MACE-MPA-0 (machine-learned potential) predicts that Zr3SiS (space group Cmcm) has a ΔHf of -1.09 eV/atom.
GGA-PBEsol predicts that Sc3In2GaN6 (space group Amm2) has a ΔHf of -0.93 eV/atom.
GGA-PBEsol predicts that Zn2Hg4S3Se3 (space group P3m1) has a ΔHf of -0.34 eV/atom.
r2SCAN+SOC predicts that Al4InSb5 (space group Cm) has a ΔHf of -0.26 eV/atom.
optPBE-vdW gives Al4PtLaGe2 (space group R-3m) a ΔHf of -0.72 eV/atom.
r2SCAN+rVV10+SOC predicts that TiPbF6 (space group Fm-3m) has a ΔHf of -3.21 eV/atom.
PET-OMat-S (machine-learned potential) gives CuIn4Sb4S (space group R3m) a ΔHf of -0.03 eV/atom.
PET-OMAD-S+D3(BJ) (machine-learned potential) gives TaTe2H (space group R3m) a ΔHf of -0.43 eV/atom.
vdW-DF gives GaAgMgTe3 (space group Cm) a ΔHf of -0.48 eV/atom.
GGA-PBEsol gives BaSrHf3Se8 (space group Cm) a ΔHf of -1.51 eV/atom.
r2SCAN meta-GGA predicts that Cu4Sb (space group I4/m) has a ΔHf of 0.10 eV/atom.
DFT-LDA gives Ta6C5 (space group C2/m) (remark: doubtful: it includes the strain energy of another functional's geometry) a ΔHf of -0.72 eV/atom.
r2SCAN meta-GGA predicts that SnTi3H (space group Pm-3m) has a ΔHf of -0.45 eV/atom.
RPA@r2SCAN gives niobium gallium carbide MAX phase a ΔHf of -0.62 eV/atom.
r2SCAN+D3(BJ)+SOC predicts that GaZnBa (space group Imm2) has a ΔHf of -0.37 eV/atom.
RPA@r2SCAN gives Al5Hf3B (space group R32) a ΔHf of -0.19 eV/atom.
AM05 predicts that MgAs2P2 (space group P21/c) has a ΔHf of -0.22 eV/atom.
PET-MAD-S 1.6 (machine-learned potential) gives InSe (indium monoselenide) (space group I4/mmm) (remark: doubtful: it includes the strain energy of another functional's geometry) a ΔHf of -0.61 eV/atom. Experiment gives InSe (phase not stated) a formation enthalpy of -118 kJ/mol, or -0.6115 eV/atom (powder, 298.15 K, uncertainty 13 kJ/mol, auxiliary data not documented, oxygen combustion calorimetry).
SevenNet-0 (machine-learned potential) gives Sc4ZrO4 (space group I4/m) a ΔHf of -2.60 eV/atom.
MACE-MPA-0 (machine-learned potential) predicts that Mg2GeTe4 (space group I-42m) has a ΔHf of -0.49 eV/atom.
DFT-LDA gives Al2AgBaSi (space group Imm2) (remark: doubtful: it includes the strain energy of another functional's geometry) a ΔHf of -0.33 eV/atom.
LAK gives K5H4Cl (space group Immm) (remark: doubtful: it includes the strain energy of another functional's geometry) a ΔHf of -0.71 eV/atom.
DFT-LDA predicts that Bi2CaSrF10 (space group C2) (remark: doubtful: it includes the strain energy of another functional's geometry) has a ΔHf of -3.25 eV/atom.
DFT-LDA gives ZnCs4Sb2 (space group R-3m) a ΔHf of -0.48 eV/atom.
r2SCAN meta-GGA gives WZr2C2 (space group R3m) a ΔHf of -0.66 eV/atom.
AM05 gives Al3Ba2Si (space group P-6m2) (remark: doubtful: it includes the strain energy of another functional's geometry) a ΔHf of -0.22 eV/atom.
GGA-PBEsol gives WTaHf2C4 (space group Cmmm) a ΔHf of -0.66 eV/atom.
r2SCAN meta-GGA gives HgIn2PbBr4 (space group C2/m) a ΔHf of -0.86 eV/atom.
r2SCAN meta-GGA predicts that PbSbO2Br (space group Cmcm) has a ΔHf of -1.39 eV/atom.
GGA-PBEsol gives HfTaMo2 (space group Fm-3m) a ΔHf of -0.08 eV/atom.
r2SCAN meta-GGA predicts that CaC4S4 (space group I41/amd) has a ΔHf of -0.07 eV/atom.
GGA-PBEsol predicts that Cu4CoCdO6 (space group Pmm2) (remark: not the ground state) has a ΔHf of -0.63 eV/atom.